r²SCAN predicts that HfZrLi2 [P4mm] has a lowest optical phonon at the zone centre (negative if imaginary) of 134.4 cm⁻¹. PET-OMAD-S (machine-learned potential) predicts that Sn$_{4}$PbSe$_{5}$ [I4/m, tetragonal] has a formation energy of -0.46 eV/atom. HSE06+D3 gives H3OCl [R3m] (remark: without LO-TO splitting) a highest zone-center phonon frequency of 3047 cm-1. GGA-PBEsol gives CdHg$_{2}$MnS$_{4}$ [Cm, monoclinic] (remark: not the ground state) a formation energy of -0.37 eV/atom.